Computed values

Q: What does GW (G0W0@r2SCAN) give for AgZnGaSe3 (Cm)?
A: The calculated widest gap near the Fermi level is 1.118 eV and the calculated gap between filled and empty levels is 1.118 eV.